compound, symmetry, case, functional, remark, result
WMoTe4, Cmm2, conduction-band electrons, r2SCAN + spin-orbit coupling, "The undoped crystal's own electrons and holes change the coefficient by 10 μV/K or more up to 10¹⁹ per cm³ at 900 K, and the second set's often at heavier doping and lower temperature too. Those values hang on the gap, and on giving electrons and holes the same relaxation time. r2SCAN usually makes a gap too narrow. HSE06 gives these bands a gap of 1.07 eV", "S (600 K, doping 1e+18 cm⁻³) -692 μV/K; S (600 K, doping 1e+19 cm⁻³) -496 μV/K; S (600 K, doping 1e+20 cm⁻³) -303 μV/K; S (600 K, doping 1e+21 cm⁻³) -130 μV/K"
ZnAl2TeSe3, P1, conduction-band electrons, HSE06 + spin-orbit coupling, -, "S (600 K, doping 1e+18 cm⁻³) -429 μV/K; S (600 K, doping 1e+19 cm⁻³) -243 μV/K; S (600 K, doping 1e+20 cm⁻³) -120 μV/K"
BaU2O7, I4_1/amd, p-type carriers, HSE06 + spin-orbit coupling, "The holes are so heavy that they may hop rather than move in bands, which the calculation assumes", "S (600 K, doping 1e+18 cm⁻³) 840 μV/K; S (600 K, doping 1e+19 cm⁻³) 641 μV/K; S (600 K, doping 1e+20 cm⁻³) 443 μV/K; S (600 K, doping 1e+21 cm⁻³) 243 μV/K"
HfSe2, R-3m, conduction-band electrons, r2SCAN + spin-orbit coupling, "The undoped crystal's own electrons and holes change the coefficient by 10 μV/K or more up to 10¹⁸ per cm³ at 600 K and up to 10¹⁹ at 900 K, and the second set's often at heavier doping and lower temperature too. Those values hang on the gap, and on giving electrons and holes the same relaxation time. r2SCAN usually makes a gap too narrow. HSE06 gives these bands a gap of 0.83 eV", "S (600 K, doping 1e+18 cm⁻³) -469 μV/K; S (600 K, doping 1e+19 cm⁻³) -430 μV/K; S (600 K, doping 1e+20 cm⁻³) -240 μV/K; S (600 K, doping 1e+21 cm⁻³) -88 μV/K"
MoCoB, Pnma, electrons, HSE06 + spin-orbit coupling, -, "S (600 K, doping 1e+18 cm⁻³) 5 μV/K; S (600 K, doping 1e+19 cm⁻³) 5 μV/K; S (600 K, doping 1e+20 cm⁻³) 4 μV/K; S (600 K, doping 1e+21 cm⁻³) -7 μV/K"
Rb2SnO2, P2_12_12_1, p-type carriers, HSE06 + spin-orbit coupling, -, "S (600 K, doping 1e+18 cm⁻³) 647 μV/K; S (600 K, doping 1e+19 cm⁻³) 449 μV/K; S (600 K, doping 1e+20 cm⁻³) 256 μV/K; S (600 K, doping 1e+21 cm⁻³) 92 μV/K"
Wadsley–Roth Nb9O21(PO4), I-4, conduction-band electrons, HSE06 + spin-orbit coupling, -, "S (600 K, doping 1e+18 cm⁻³) -712 μV/K; S (600 K, doping 1e+19 cm⁻³) -514 μV/K; S (600 K, doping 1e+20 cm⁻³) -316 μV/K; S (600 K, doping 1e+21 cm⁻³) -122 μV/K"
AgBiSeS, P6_3mc, conduction-band electrons, HSE06 + spin-orbit coupling, -, "S (600 K, doping 1e+18 cm⁻³) -448 μV/K; S (600 K, doping 1e+19 cm⁻³) -257 μV/K; S (600 K, doping 1e+20 cm⁻³) -106 μV/K"
Sc2SeS2, Immm, conduction-band electrons, r2SCAN + spin-orbit coupling, -, "S (600 K, doping 1e+18 cm⁻³) -626 μV/K; S (600 K, doping 1e+19 cm⁻³) -430 μV/K; S (600 K, doping 1e+20 cm⁻³) -256 μV/K; S (600 K, doping 1e+21 cm⁻³) -128 μV/K"
Pt5PbSi, P4/mmm, conduction-band electrons, r2SCAN + spin-orbit coupling, "The undoped crystal's own electrons and holes change the coefficient by 10 μV/K or more up to 10²¹ per cm³ at 300 K, up to 10²¹ at 600 K and up to 10²¹ at 900 K, and the second set's often at heavier doping and lower temperature too. Those values hang on the overlap, and on giving electrons and holes the same relaxation time. HSE06 gives these bands no gap", "S (600 K, doping 1e+18 cm⁻³) -8 μV/K; S (600 K, doping 1e+19 cm⁻³) -8 μV/K; S (600 K, doping 1e+20 cm⁻³) -8 μV/K; S (600 K, doping 1e+21 cm⁻³) -11 μV/K"
wurtz-stannite AgCd2GaS4, -, conduction-band electrons, r2SCAN + spin-orbit coupling, -, "S (600 K, doping 1e+18 cm⁻³) -360 μV/K; S (600 K, doping 1e+19 cm⁻³) -176 μV/K; S (600 K, doping 1e+20 cm⁻³) -56 μV/K"
Y2GeO4(CO3), P-1, conduction-band electrons, HSE06 + spin-orbit coupling, -, "S (600 K, doping 1e+18 cm⁻³) -524 μV/K; S (600 K, doping 1e+19 cm⁻³) -328 μV/K; S (600 K, doping 1e+20 cm⁻³) -151 μV/K; S (600 K, doping 1e+21 cm⁻³) -57 μV/K"